DFT results

1. CsSrF<sub>3</sub> (cesium strontium trifluoride) (P4/mbm, no. 127), neutral V<sub>F</sub> (4-fold site), 40-atom cell: HSE06 calculated widest gap in the density of states around E<sub>F</sub> 6.377 eV, calculated energy separation between the highest filled and lowest empty states 1.311 eV, total spin moment per cell 1 Bohr magnetons, maximum spin magnetic moment on a single atom 0.027 Bohr magnetons
2. Rb2PdSe2 (Immm): AM05 calculated widest gap in the density of states around E<sub>F</sub> 0.813 eV, calculated energy separation between the highest filled and lowest empty states 0.813 eV
3. MgMn2O4 (Fddd), Ti substituting for Mn, 1 in 8: GW (G₀W₀@r²SCAN) (remark: doubtful) calculated widest gap in the density of states around E<sub>F</sub> 1.559 eV, calculated energy separation between the highest filled and lowest empty states 1.559 eV
4. cristobalite-type PNO (I2<sub>1</sub>2<sub>1</sub>2<sub>1</sub>, no. 24), Sb<sub>P</sub>, 1 in 12: HSE06 calculated widest gap in the density of states around E<sub>F</sub> 4.662 eV, calculated energy separation between the highest filled and lowest empty states 4.662 eV
5. TiSn<sub>2</sub>S<sub>2</sub>Se<sub>4</sub> (P-3m1, no. 164), Cl<sub>Se</sub> (next to 3 Ti), 1 in 16: rVV10 (remark: doubtful: the moment doesn't fit the electron count, so bands are partly filled on this k-mesh) calculated widest gap in the density of states around E<sub>F</sub> 0.239 eV, calculated energy separation between the highest filled and lowest empty states 0.000 eV
6. Ga3NP2 (Imm2), neutral Ga-on-P antisite, 30-atom cell: r²SCAN calculated widest gap in the density of states around E<sub>F</sub> 0.423 eV, calculated energy separation between the highest filled and lowest empty states 0.423 eV
7. MgTa<sub>2</sub>S<sub>4</sub> (Imm2, no. 44): HSE06 calculated widest gap in the density of states around E<sub>F</sub> 0.526 eV, calculated energy separation between the highest filled and lowest empty states 0.526 eV
8. In4Al3P4As3 (P1), neutral P-on-In antisite (site 4 of 4), 28-atom cell: revM06 calculated widest gap in the density of states around E<sub>F</sub> 1.800 eV, calculated energy separation between the highest filled and lowest empty states 1.800 eV
9. ScGaAlN3 (Cmc21): HSE06 calculated widest gap in the density of states around E<sub>F</sub> 4.205 eV, calculated energy separation between the highest filled and lowest empty states 4.205 eV
10. Ag<sub>3</sub>AsSe<sub>4</sub> (Pmn2<sub>1</sub>, no. 31): TASK calculated widest gap in the density of states around E<sub>F</sub> 0.921 eV, calculated energy separation between the highest filled and lowest empty states 0.732 eV
11. Hf<sub>3</sub>Pt<sub>2</sub>Se<sub>10</sub> (C2/m, no. 12), I<sub>Se</sub> (site 5 of 5), 3.33% I: HSE06+D3(BJ) calculated widest gap in the density of states around E<sub>F</sub> 0.507 eV, calculated energy separation between the highest filled and lowest empty states 0.000 eV
12. PH<sub>4</sub>Br (phosphonium bromide) (P4/nmm, no. 129): r²SCAN+rVV10 calculated widest gap in the density of states around E<sub>F</sub> 4.622 eV, calculated energy separation between the highest filled and lowest empty states 4.622 eV